DFT (r2SCAN) run on orthorhombic La2CuAuZn4Sn2 (space group No. 38) finished: density = 8.082 g/cm³, mean distance to the nearest neighbour = 2.677 Å, lattice constant a = 6.222 Å, lattice constant b = 6.228 Å, lattice constant c = 11.00 Å, mean distance from Sn to its 5 nearest neighbours = 2.725 Å
vdW-DF3-opt1 run on orthorhombic ordered Mg0.5Cd0.25Zn0.25Te0.5Se0.5 (space group No. 25) finished: mean electron effective mass = 0.13 electron masses
hybrid DFT (HSE06) run on CaHg2Cd2S5 (space group Imm2) finished: calculated band gap = 1.55 eV
DFT (r2SCAN) run on Y3ZnAlIn (space group I4/mmm) finished: density of states within about 0.4 eV of the Fermi level = 0.519 states/eV per atom, highest zone-centre vibration of the computed cell = 235.1 cm⁻¹, energy of mixing from Y3ZnAl2 and Y3ZnIn2 in the P4/mmm structure = 10.59 meV/atom
DFT (PBEsol) run on Hg4CdS5 (space group R3m) (remark: doubtful) finished: mean lattice thermal conductivity at 300 K = 1.401 W/(m K), lattice thermal conductivity along the c axis at 300 K = 1.027 W/(m K), mean lattice thermal conductivity at 300 K with a single isotope of each element = 1.409 W/(m K)
DFT (r2SCAN) run on tetragonal MoPt2Zn (space group No. 123) finished: calculated band gap = 0.00 eV
hybrid DFT (HSE06) run on Cu (space group Fm-3m), +5.4% shear strain between [001] and [110] (remark: doubtful) finished: energy relative to the unstrained cell = 4.706 meV/atom
DFT (r2SCAN) run on AgCu5 (space group R32), on the lattice of RhCu5 finished: density of states within about 0.2 eV of the Fermi level = 0.306 states/eV per atom, Drude plasma energy (mean over directions) = 8.406 eV, Drude plasma energy (in the basal plane) = 8.637 eV, Drude plasma energy (along c) = 7.922 eV, resistivity times mean free path, ρλ (mean over directions) = 7.416 10⁻¹⁶ Ω m², resistivity times mean free path, ρλ (in the basal plane) = 6.971 10⁻¹⁶ Ω m²